Simulation summary

According to r2SCAN+D3(BJ), VSnSe4 [P2/m] has a N(E) within ~0.2 eV of EF of 0.532 states/eV per atom, a spin polarization near EF of 62.26 % and a highest spin magnetic moment among all atomic sites of 1.468 μ_B. According to PET-OMat-S (machine-learned potential), Ge on the Bi site (site 3 of 3) in rhombohedral AlBi3O6 [R3, rhombohedral] (1 in 9) has a substitution energy E_sub of 0.97 eV. At the PW91 level, a neutral Ti-on-Sc antisite defect in rhombohedral TiScN2 [R-3m, rhombohedral] (28-atom cell, from the pure elements) (remark: doubtful: it includes the strain energy of another functional's geometry) shows a formation enthalpy of 0.40 eV. According to r2SCAN+rVV10, As on the Si site (next to 1 Ni, 5 Pt and 2 Si) in monoclinic Pt3NiSi4 [Pm, monoclinic] (6.25% As) has a N(E) within ~0.4 eV of EF of 0.276 states/eV per atom. According to GGA-PBE, a (100)-oriented tetragonal Al3Sb2P surface [I-4m2, tetragonal] (8.5 Å film) has an average nearest-neighbour interatomic distance of 2.523 Å, a z_max − z_min of the slab's atomic positions of 7.031 Å and a shortest interatomic distance of 2.356 Å. At the GGA-PBE level, the (110) surface of SiSe2 [I-42d] (12.1 Å film) shows an ionization potential (IP) of 6.18 eV. According to GGA-PBEsol, a neutral Zr vacancy in Ba2HfZrO6 [P4/mmm] (40-atom cell) has a mean outward NN displacement Δr around the defect of 0.104 Å and a maximum atomic displacement in the host lattice of 0.184 Å. At the GGA-PBEsol level, Li3P [P6/mmm] shows a low-frequency dielectric constant of 8.4.